hydroxylated monoclinic HfO2(-111), with 2.3 terminal OH and 2.3 bridging OH per nm², reaction O-H* + Ru(dmbd)(CO)3 → O-Ru(CO)3(dmbd·H)* (Ru(dmbd)(CO)3 = tricarbonyl(2,3-dimethylbutadiene)ruthenium), 1.31 nm² cell, gas at 10 Pa by transition-state theory on optB88-vdW//r²SCAN+rVV10 (remark: r2SCAN+rVV10 missed its lab check on sticking probabilities; a lower path may exist; with estimated vibrations) -> log10[k(250 °C)/s⁻¹] for the adsorbed precursor state reacting -4.5
a-SiO2 slab with 4.1 surface OH per nm², reaction [C6H5O3P]H* + Ru(EtCp)2 → [C6H5O3P]Ru(EtCp)* + EtCpH (Ru(EtCp)2 = bis(ethylcyclopentadienyl)ruthenium) at a full inhibitor layer of phenylphosphonic acid (bound by PhPO3H2 + OH* → PC6H6O3* + H2O; 3.4 per nm²), less one molecule per cell,, 1.45 nm² cell, gas at 10 Pa by transition-state theory on optB88-vdW//r²SCAN+rVV10 (remark: not checked against measurements; an unconfirmed saddle; one patch of a glass that a learned potential made; the slab has a lower form; with estimated vibrations) -> log10[k(250 °C)/s⁻¹] for the adsorbed precursor state reacting -11.0